DFT results

interface between SiO$_2$ and Si(001) in model 2, Si dangling bond (backed by three Si, a centre of the Pb family) near the interface, 1.1 Å into the Si from interface 1, total charge 0, reaction: Si-H → bare Si + H in a nearby bond / r2SCAN + transition-state theory with a kT/h prefactor (remark: one path at one site in one model; the same calculation in HSE06 missed its lab check) / base-10 logarithm of the zero-point-corrected forward rate in s⁻¹ at 125 °C: -18.5 / base-10 logarithm of the zero-point-corrected forward rate in s⁻¹ at 400 °C: -5.5 / log10 of the backward rate constant in s⁻¹, including ZPE correction, at 125 °C: 5.1 / log10 of the backward rate constant in s⁻¹, including ZPE correction, at 400 °C: 8.5
In-centred dangling bond with As₂O₂ back-bonding near the In-terminated InAs(001)/Al$_2$O$_3$ interface, 1.0 Å into the InAs from interface 1, the upper cation-terminated (001) face of InAs against Al2O3, total charge 0, reaction: In-H → bare In + H in a nearby bond / r2SCAN + transition-state theory with a kT/h prefactor (remark: one path at one site in one model; the bonds that change differ from those named; HSE06 and r2SCAN have different tops; a lower spin state wasn't relaxed; not checked against measurements) / base-10 logarithm of the zero-point-corrected forward rate in s⁻¹ at 125 °C: -4.3 / base-10 logarithm of the zero-point-corrected forward rate in s⁻¹ at 400 °C: 2.9 / log10 of the backward rate constant in s⁻¹, including ZPE correction, at 125 °C: -3.2 / log10 of the backward rate constant in s⁻¹, including ZPE correction, at 400 °C: 3.6
an O vacancy near the interface of amorphous HfO2 on amorphous SiO2 (model 2), 0.6 Å into the amorphous SiO2 from interface 1, total charge 0, reaction: the O vacancy + H2 → 2 H on its cations / r2SCAN + transition-state theory with a kT/h prefactor (remark: one path at one site in one model; the bonds that change differ from those named; not checked against measurements) / base-10 logarithm of the zero-point-corrected forward rate in s⁻¹ at 125 °C: -15.4 / base-10 logarithm of the zero-point-corrected forward rate in s⁻¹ at 400 °C: -3.6 / log10 of the backward rate constant in s⁻¹, including ZPE correction, at 125 °C: -18.9 / log10 of the backward rate constant in s⁻¹, including ZPE correction, at 400 °C: -5.7
SiO$_2$ on Si$_{0.75}$Ge$_{0.25}$(001) with the in-plane lattice parameter of the Si$_{0.75}$Ge$_{0.25}$ fixed to that of Si, Si dangling bond (backed by two Si and one Ge, a model of the Pb1 centre) near the interface, 1.0 Å into the Si0.75Ge0.25 from interface 1, total charge 0, reaction: Si• + H2S → Si-SH + H / r2SCAN + transition-state theory with a kT/h prefactor (remark: one path at one site in one model; an end point may not be fully relaxed; not checked against measurements) / base-10 logarithm of the zero-point-corrected forward rate in s⁻¹ at 125 °C: -6.4 / base-10 logarithm of the zero-point-corrected forward rate in s⁻¹ at 400 °C: 1.7